First-principles data

Calculations on BiCoF6 in P-1 with r²SCAN+U yield a formation energy from the elements of -2.33 eV per atom.

Calculations on ordered TiTa0.5Nb0.5 in F-43m with PBE yield a net magnetization of 0.33 μB/atom.

With HSE06, we obtain for K3NaMo2O8 in P-3m1 a calculated band-gap energy of 6.06 eV.

With r2SCAN, we obtain for KAgBi2O4 in P-1 a formation energy from the elements of -1.13 eV per atom.